At the PBEsol level, CsY5S8 (C2/m) shows a formation enthalpy of -2.1 eV atom⁻¹.
According to r2SCAN, Fe$_2$Pt$_2$Pd$_5$ (C2/m, #12) (FM state) (remark: doubtful: it includes the strain energy of another functional's geometry) has a formation enthalpy of -0.2 eV atom⁻¹.
According to r2SCAN, HgZn$_2$Te$_3$ (Cm, #8) (Cm-type ordering) has a formation enthalpy of -0.4 eV atom⁻¹.
According to PET-OMat-S (machine-learned potential), Ti$_2$Ni$_2$In (P4/mbm, #127) has a formation enthalpy of -0.4 eV atom⁻¹.
According to HSE06, Hf$_2$Cu$_2$SnSiAs$_2$ (P-4m2, #115) has a formation enthalpy of -0.5 eV atom⁻¹.
According to SCAN, HfMo$_2$TiO$_8$ (P2/m, #10) (remark: doubtful: it includes the strain energy of another functional's geometry) has a formation enthalpy of -2.8 eV atom⁻¹.
According to HSE06+D3(BJ), C$_{10}$H$_8$Br$_2$Cl$_2$Sb$_2$Pt (P-1, #2) (remark: doubtful: it includes the strain energy of another functional's geometry) has a formation enthalpy of 0.1 eV atom⁻¹.
At the PBEsol level, NaNbTe2 (P-6m2) shows a formation enthalpy of -0.6 eV atom⁻¹.
At the optB88-vdW level, PtNb$_2$S$_6$ (P1, #1) (remark: doubtful: it includes the strain energy of another functional's geometry) shows a formation enthalpy of -1.0 eV atom⁻¹.
At the PBEsol level, SnCd$_2$HgS$_4$ (I-42m, #121) shows a formation enthalpy of -0.4 eV atom⁻¹.
At the LDA level, C3Se8 (P-1) (remark: doubtful: it includes the strain energy of another functional's geometry) shows a formation enthalpy of 0.5 eV atom⁻¹.
At the r2SCAN level, Pb$_3$C (Cmme, #67) shows a formation enthalpy of 0.9 eV atom⁻¹.
At the PET-OMAD-S (machine-learned potential) level, Ca4PS2Cl (I4/mmm) shows a formation enthalpy of -2.0 eV atom⁻¹.
According to WC, TlVF8 (Amm2) has a formation enthalpy of -2.4 eV atom⁻¹.
According to HSE06, B5PAs2Sb2 (I-4m2) (remark: doubtful: it includes the strain energy of another functional's geometry) has a formation enthalpy of 0.1 eV atom⁻¹.
According to TPSS, TiVIr6 (P-6m2) (remark: doubtful: it includes the strain energy of another functional's geometry) has a formation enthalpy of -0.6 eV atom⁻¹.